First-principles data

Task: estimate the r2SCAN+rVV10 result for RbCu2RhCl8 (P-3).
Answer: n-type DOS effective mass 2.3 mₑ, effective DOS N_c (T = 300 K) 9e+19 cm⁻³, energy offset of the next same-spin conduction band 0.09 eV, absolute energy difference between the majority- and minority-spin conduction band edges 1.74 eV, hole eff. mass 3.2 mₑ and hole density-of-states effective mass 6.1 mₑ

Task: estimate the DFT-r2SCAN result for La2Mg4RuPd (Amm2).
Answer: L* value 80, a* 1, CIELAB yellow-blue coordinate b* 2 and C*_ab 2

Task: estimate the DFT-r2SCAN result for Rb4CdU3O12 (Im-3m).
Answer: volume 16.1 Å³/atom

Task: estimate the DFT-r2SCAN result for ScNb2Zn6 (P6/mmm).
Answer: μ_Sc 0.14 μ_B and μ_Nb 0.09 μ_B

Q: What does r2SCAN+rVV10 give for Nb2VSe2S4 (P3m1)?
A: The V_zz(V) is -5.42 ×10²¹ V/m², the quadrupole asymmetry parameter for vanadium is 0.00, the modulus of the vanadium nuclear quadrupole coupling e²Qq/h is 6.82 MHz and the maximum vanadium nuclear quadrupole resonance (NQR) frequency is 1.46 MHz.

Q: What does r2SCAN+SOC give for FeIr (Pm-3m)?
A: The Fe orbital magnetic moment (spin quantization axis along [1 0 −1]) is 0.079 μ_B and the Fe orbital magnetic moment (spin quantization axis along [101]) is 0.079 μ_B.

Q: What does r2SCAN+U shifted to the HSE06 gap give for PbMgFe2O6 (R3)?
A: The ordinary-ray index of refraction at a wavelength of 589 nm is 2.46 and the index of refraction for c-polarized light (589 nm) is 2.34.

Q: What does DFT-r2SCAN give for CaCu6Sn2 (P4/mmm)?
A: The ρλ figure of merit along the worst transport axis is 16.1 ×10⁻¹⁶ Ω m².

Task: estimate the r2SCAN+rVV10 result for AgCuZnSnTe4 (I-4).
Answer: modulus of rigidity 19.0 GPa, modulus of elasticity in tension 50.6 GPa, Poisson's ratio (μ) 0.33, ρ_calc 6.03 g cm⁻³, B 50.4 GPa and A_U 0.83

Task: estimate the DFT-r2SCAN result for Hf2Ti4TaNb2 (P-1).
Answer: unscreened intraband plasma energy 2.33 eV, minimum Drude plasma frequency over polarization directions 1.83 eV, energy of the lowest-lying plasmon 18.69 eV, solar absorptivity of the opaque material 39 %, luminous transmittance of a 10 nm thick film 15 % and hyperbolic window width 0.00 eV

Task: estimate the DFT-r2SCAN result for TlRhPaS3 (Cmcm).
Answer: number of electrons in occupied 6s states per Tl atom 1.9, thallium 6s band centre (filled states only, Fermi level at zero) -5.07 eV, number of electrons in occupied 6p states per Tl atom 0.9, number of electrons in occupied 4d states per Rh atom 8.1, rhodium 4d band centre (filled states only, Fermi level at zero) -2.49 eV and number of electrons in occupied 6d states per Pa atom 2.9

Q: What does DFT-r2SCAN give for NaGaO2 (R-3m)?
A: The electron mass m* in the basal (ab) plane is 0.31 mₑ and the electron effective mass m_e* along the c direction is 0.40 mₑ.

Q: What does DFT-r2SCAN give for Y3Ni6Ga2 (Im-3m)?
A: The unscreened intraband plasma energy is 2.19 eV, the energy of the lowest-lying plasmon is 14.21 eV, the LSPR quality factor −ε′/ε″ (λ = 633 nm) is 0.56, the solar absorptivity of the opaque material is 38 %, the luminous transmittance of a 10 nm thick film is 23 % and the mean imaginary dielectric constant ε₂ due to interband transitions at wavelengths of 800 to 2500 nm is 45.

Q: What does DFT-r2SCAN give for Y2PtZn3 (Pmm2)?
A: The imaginary part of the interband dielectric function at 3 eV is 4.9 and the imaginary part of the interband dielectric function at 5 eV is 7.3.

Q: What does DFT-r2SCAN give for Ti4NbZn3 (Pmmm)?
A: The volume is 15.9 Å³/atom.

Task: estimate the r2SCAN+rVV10 result for Ag2AuSbSe4 (I-4).
Answer: number of electrons in occupied 5p states per Sb atom 2.6, number of electrons in occupied 4p states per Se atom 4.6 and selenium 4p band centre (filled states only, Fermi level at zero) -3.45 eV

Q: What does r2SCAN+U give for perovskite ScVO3?
A: The calculated hydrostatic deformation potential of the lowest direct gap (dE/d ln V) is 1.73 eV, the logarithmic derivative of the magnetic moment with respect to volume is 0.23 and the B is 195 GPa.

Q: What does r2SCAN+rVV10 give for BiScS2 (C2/c)?
A: The Bi-6s N(E_F) per eV per Bi atom is 0.026, the Bi-6p N(E_F) per eV per Bi atom is 0.40, the Sc-3d N(E_F) per eV per Sc atom is 0.025 and the S-3p N(E_F) per eV per S atom is 0.018.

Q: What does DFT-r2SCAN give for Mg4ZrAg (P4/mmm)?
A: The L* value is 83, the a* is 3, the CIELAB yellow-blue coordinate b* is -4 and the C*_ab is 5.

Task: estimate the r2SCAN+rVV10 result for TaNi2TeSe (Pnma).
Answer: R at λ = 450 nm 43 %, R at λ = 550 nm 45 %, R at λ = 633 nm 50 % and R at λ = 650 nm 50 %

Q: What does r2SCAN+rVV10 give for HgCdGeSe4 (I-4)?
A: The electron mass m* in the basal (ab) plane is 0.12 mₑ and the electron effective mass m_e* along the c direction is 0.15 mₑ.

Q: What does r2SCAN+SOC give for C18H18Bi2Br6S4 (P-1)?
A: The valence-band spin-splitting energy is 0.00 meV, the spin-splitting parameter α of the valence band is 0.00 eV Å, the spin-orbit-induced spin splitting in the conduction band is 0.00 meV and the conduction band spin splitting parameter α_c is 0.00 eV Å.

Task: estimate the r2SCAN+rVV10 result for La3Sb2Se (Fddd).
Answer: antimony 5p band centre (filled states only, Fermi level at zero) -2.34 eV, number of electrons in occupied 4p states per Se atom 4.6 and selenium 4p band centre (filled states only, Fermi level at zero) -4.16 eV

Q: What does DFT-r2SCAN give for Sr3Co4Ga4 (I-43m) (remark: metallic, and in good metals electrons carry most of the heat)?
A: The K/G is 1.71, the compressional wave velocity is 4.40 km s⁻¹, the speed of sound (transverse waves) is 2.52 km s⁻¹, the mean sound velocity v_m is 2.80 km s⁻¹, the T_D is 308 K and the κ_L,min is 0.72 W/m-K.